{"compound": "ordered Sc3Si0.5Ge0.5C", "space_group": "Fm-3m, No. 225", "method": "SevenNet-0 (machine-learned potential)", "remark": "without LO-TO splitting", "highest phonon wavenumber at q = 0 (without LO–TO splitting) [cm⁻¹]": 569}
{"compound": "AlHfPd2", "space_group": "P63/mmc, No. 194", "method": "PBEsol", "remark": "without LO-TO splitting", "highest phonon wavenumber at q = 0 (without LO–TO splitting) [cm⁻¹]": 327}
{"compound": "Sb", "space_group": "C2/m, No. 12", "lab value": "Sb (amorphous): band gap 0.1 eV", "method": "LDA (VWN)", "calculated electronic band gap [eV]": 0.00}
{"compound": "Ba2O6SrTe", "space_group": "R-3, No. 148", "method": "r2SCANh", "calculated electronic band gap [eV]": 5.03}